Simulation summary

We ran r2SCAN+rVV10 on ordered Rb1.5Na0.5AuAs in Pm and found that its number of electrons in occupied 4p states per As atom is 4.4 and its barycentre of the filled part of the As 4p band referenced to the valence band edge E_v is -1.58 eV.
When YAgGa2 in Cmcm is calculated with r²SCAN, the PDOS(E_F) of yttrium 4d orbitals per eV per atom of Y is 0.66, the PDOS(E_F) of silver 4d orbitals per eV per atom of Ag is 0.083, the PDOS(E_F) of gallium 4s orbitals per eV per atom of Ga is 0.045 and the PDOS(E_F) of gallium 4p orbitals per eV per atom of Ga is 0.26.